Simulation summary

compound & theory & remark & result \\
\hline
P63/m Ti3Se4(10-10) on Fm-3m Cu(100), fit 4 & r²SCAN+rVV10 & - & work of separation W$_{sep}$ 1.56 J m⁻²; shortest nearest-neighbor distance across the interface 2.43 angstrom; contact potential difference Φ(Ti$_3$Se$_4$) − Φ(Cu) -0.958 eV \\
ZrB2 on AlGaSb2(110) & r²SCAN & - & interfacial energy 1.75 J m⁻² \\
ThOS(001)/MoSe$_2$(0001) interface & r²SCAN+rVV10 & - & work of separation W$_{sep}$ 0.313 J m⁻²; shortest nearest-neighbor distance across the interface 3.58 angstrom; interface dipole barrier -0.0314 eV \\
NiAs(10$\bar{1}$0)/RuGa$_2$(111) interface & r²SCAN+rVV10 & this method failed a lab check: work of separation & work of separation W$_{sep}$ 2.23 J m⁻² \\